Simulation summary

non-crystalline In–Ga–Zn oxide with [In]:[Ga]:[Zn] = 1:3:6, Zn atom (neighbours O at 1.96, 1.98 and 2.05 Å; H at 1.58 Å; nearest metal Zn at 2.87 Å; 1.58 Å from the defect) at interstitial H (charge -1; as H on metal; nearest metals Zn at 1.6 Å, In at 2.2 Å, Zn at 2.6 Å, Ga at 2.7 Å and Ga at 3.1 Å) by LAK on r2SCAN geometries (remark: such values missed their lab check; a learned potential made the glass; usually not the lowest form at this charge; includes a lasting rearrangement of the glass) -> quadrupole coupling C_Q of ⁶⁷Zn 24.9 MHz, field-gradient asymmetry η 0.50
amorphous In-Zn mixed oxide with a molar In-to-Zn ratio of 1:3, Zn atom (bonded to 4 O; 3.66 Å from the defect) at interstitial H (charge -1; as H on metal; nearest metals Zn at 1.6 Å, Zn at 1.7 Å, Zn at 2.8 Å, Zn at 3.1 Å and Zn at 3.2 Å) by HSE06 on r2SCAN geometries (remark: such values missed their lab check; a learned potential made the glass; usually not the lowest form at this charge; includes a lasting rearrangement of the glass) -> quadrupole coupling C_Q of ⁶⁷Zn 19.6 MHz
non-crystalline In–Ga–Zn oxide with [In]:[Ga]:[Zn] = 4:1:1, Zn atom (bonded to 4 O; 3.86 Å from the defect) at interstitial H (charge -1; as H on metal; nearest metals Ga at 1.6 Å, Zn at 1.8 Å, In at 2.5 Å, Zn at 2.7 Å and Ga at 3.1 Å) by HSE06 on r2SCAN geometries (remark: such values missed their lab check; a learned potential made the glass; usually not the lowest form at this charge; includes a lasting rearrangement of the glass; the sign means little, as η is near 1) -> quadrupole coupling C_Q of ⁶⁷Zn -25.7 MHz
amorphous In-Zn mixed oxide with a molar In-to-Zn ratio of 1:5, Zn atom (bonded to 4 O at 1.98 to 2.13 Å), defect-free, melt-quenched sample 5 by LAK on r2SCAN geometries (remark: such values missed their lab check; a learned potential made the glass) -> quadrupole coupling C_Q of ⁶⁷Zn 12.1 MHz
amorphous In-Ga-Zn oxide (In:Ga:Zn = 2:1:2), Zn atom (neighbours O at 1.94, 1.97, 1.98 and 2.00 Å; nearest metal Ga at 3.00 Å; 2.6 Å from the defect) at interstitial H (charge +1; as a hydroxyl; nearest metals Ga at 2.5 Å, Ga at 2.5 Å, Zn at 2.6 Å, In at 2.7 Å and In at 2.7 Å) by LAK on r2SCAN geometries (remark: such values missed their lab check; a learned potential made the glass; includes a lasting rearrangement of the glass) -> quadrupole coupling C_Q of ⁶⁷Zn 24.2 MHz, field-gradient asymmetry η 0.21
amorphous Ga-Zn mixed oxide with a molar Ga-to-Zn ratio of 1:1, Zn atom (bonded to 4 O; 3.86 Å from the defect) at interstitial H (charge -1; as a hydroxyl; nearest metals Zn at 2.2 Å, Zn at 2.3 Å, Zn at 2.4 Å, Zn at 2.5 Å and Zn at 2.8 Å) by LAK on r2SCAN geometries (remark: such values missed their lab check; a learned potential made the glass; metals trap two of the electrons; includes a lasting rearrangement of the glass) -> quadrupole coupling C_Q of ⁶⁷Zn -18.0 MHz
a-InGaZnO<sub>4</sub> at a low density of 5.24 g/cm³, Zn atom (bonded to 4 O; 3.14 Å from the defect) at an O vacancy with one H 2.5 Å away (charge -1; as H on metal; the missing O was bonded to 2 In and 2 Zn; the metals nearest to the vacant site are In at 1.7 Å, Zn at 1.8 Å, In at 2.1 Å, Zn at 2.3 Å and Ga at 3.4 Å) by LAK on r2SCAN geometries (remark: such values missed their lab check; a learned potential made the glass; it may ionize in a larger cell; metals trap two of the electrons, and in HSE06 such forms are almost never as stable as charge +1) -> quadrupole coupling C_Q of ⁶⁷Zn -24.0 MHz
non-crystalline In–Ga–Zn oxide with [In]:[Ga]:[Zn] = 1:1:4, Zn atom (bonded to 4 O; 3.82 Å from the defect) at an O vacancy with one H 3.8 Å away (charge -1; as H on metal; the missing O was bonded to 1 In, 1 Ga and 2 Zn; the metals nearest to the vacant site are Zn at 1.6 Å, In at 1.6 Å, Zn at 2.1 Å, Zn at 2.4 Å and Ga at 2.9 Å) by r2SCAN (remark: such values missed their lab check; a learned potential made the glass; it may ionize in a larger cell; metals trap two of the electrons, and in HSE06 such forms are almost never as stable as charge +1) -> quadrupole coupling C_Q of ⁶⁷Zn -15.0 MHz, field-gradient asymmetry η 0.67